r2SCAN+U gives SrCoRuO6 in P312 a vibrational Helmholtz energy A_vib at 50 K of 70 meV atom⁻¹, a vibrational Helmholtz energy A_vib at 100 K of 69 meV atom⁻¹, a vibrational Helmholtz energy A_vib at 200 K of 60 meV atom⁻¹, a vibrational Helmholtz energy A_vib at 298 K of 44 meV atom⁻¹, a vibrational Helmholtz energy A_vib at 600 K of -40 meV atom⁻¹ and a vibrational Helmholtz energy A_vib at 1000 K of -206 meV atom⁻¹.
r2SCAN meta-GGA predicts that orthorhombic magnesium tetraborate in Cmcm (600 K) has a heat-carrier mean free path (median) of 32 nm, a κ-weighted median phonon speed of 5.9 km s⁻¹ and a thermal-conductivity-weighted median phonon lifetime of 5.4 ps.
r2SCAN+rVV10 and r2SCAN predicts that trigonal BaCa2Se3 in P-3m1 has a mean longitudinal optical phonon energy of 28 meV.
r2SCAN meta-GGA predicts that rhombohedral zinc orthotellurate in R3 has a second-order elastic constant C15 of -6.0 GPa.
r2SCAN+U predicts that orthorhombic BaNiO2 in Cmcm has an rms displacement u_rms of Ba along [100] at T = 298 K of 0.095 Å, an rms vibrational amplitude of Ba in the b direction at 298 K of 0.079 Å, a 298 K rms displacement ⟨u_c²⟩^(1/2) of barium atoms of 0.130 Å, an rms displacement u_rms of Ni along [100] at T = 298 K of 0.078 Å, an rms vibrational amplitude of Ni in the b direction at 298 K of 0.081 Å and a 298 K rms displacement ⟨u_c²⟩^(1/2) of nickel atoms of 0.088 Å.
r2SCAN meta-GGA predicts that orthorhombic MgGaF5 in C2221 has a vibrational Helmholtz energy A_vib at 50 K of 59 meV atom⁻¹, a vibrational Helmholtz energy A_vib at 100 K of 58 meV atom⁻¹, a vibrational Helmholtz energy A_vib at 200 K of 49 meV atom⁻¹, a vibrational Helmholtz energy A_vib at 298 K of 32 meV atom⁻¹, a vibrational Helmholtz energy A_vib at 600 K of -57 meV atom⁻¹ and a vibrational Helmholtz energy A_vib at 1000 K of -231 meV atom⁻¹.
r2SCAN+rVV10 and r2SCAN predicts that MgHgTe2 in I-42d has a highest thickness-shear piezoelectric coupling K² of 0.6 %, a highest e31,f under substrate clamping of 0.12 C m⁻² and a maximum thin-film energy harvesting figure of merit of 0.12 GPa.
r2SCAN meta-GGA predicts that L10 iron palladium in P4/mmm (600 K) has a cubic anharmonicity of the forces at classical thermal amplitudes as a percentage of the harmonic term of 23, a percentage of the inverse lifetime of heat-carrying phonons due to four-phonon collisions of 14 and a percentage of lattice thermal conductivity from wave-like tunnelling of 4.